1. amorphous indium gallium zinc oxide with an atomic ratio of In:Ga:Zn = 4:1:1, Ga atom (neighbours O at 1.88, 1.91, 1.92 and 1.99 Å; H at 1.72 Å; nearest metal In at 3.05 Å; 1.72 Å from the defect) at an O vacancy holding two H (charge 0; as two H on metals; the missing O was bonded to 2 In, 1 Ga and 1 Zn; nearest metals Ga at 2.0 Å, In at 2.4 Å, Zn at 2.4 Å, In at 2.5 Å and In at 3.2 Å): r2SCAN meta-GGA (remark: such values missed their lab check; a learned potential made the glass) ⁷¹Ga C_Q -11.4 MHz, EFG asymmetry parameter η 0.73
2. WPt2 (Immm, no. 71), relaxed using the r2SCAN functional, a the shortest axis and c the longest: DFT (PBEsol) areal ballistic conductance for transport normal to the (001) plane 0.532 ×10¹⁵ S/m², areal ballistic conductance for transport normal to the (100) plane 1.22 ×10¹⁵ S/m², areal ballistic conductance for transport normal to the (010) plane 0.728 ×10¹⁵ S/m², areal ballistic conductance for transport normal to the (110) plane 1.07 ×10¹⁵ S/m², areal ballistic conductance for transport normal to the (101) plane 1.17 ×10¹⁵ S/m², areal ballistic conductance for transport normal to the (011) plane 0.691 ×10¹⁵ S/m²
3. charge-compensated Ga-doped tetragonal ZrO2 (P42/nmc) with Ga on 12.5% of cation sites and vacancies on 3.12% of O sites, coherent with the (111) plane of the polar phase at +2% biaxial strain, in its own most stable orientation, one SQS supercell (Zr28Ga4O62): DFT (PBEsol) (remark: not checked against measurements; the tetragonal cell is distorted, and is tetragonal only on average) shortest axis of the pseudocubic unit cell 5.095 angstrom, second-longest pseudocubic lattice parameter 5.102 angstrom, pseudocubic long-axis length 5.214 angstrom
4. gaseous WCp(CO), name: carbonyl(cyclopentadienyl)tungsten: binary-encounter-Bethe (BEB) theory on Hartree-Fock orbitals with an ωB97M-V threshold (remark: not checked against measurements; Hartree-Fock's electronic state may differ from DFT's; a ground state's spin is unsure) maximum total electron ionization cross section σ_max 18.3 Å², electron energy at which the ionization cross section peaks 74 eV